AlInSc3N5 [Imm2] by optB88-vdW (remark: doubtful: it includes the strain energy of another functional's geometry) → energy relative to the composition-weighted average of Al2Sc3N5 and In2Sc3N5 in their Immm forms 41.45 meV per atom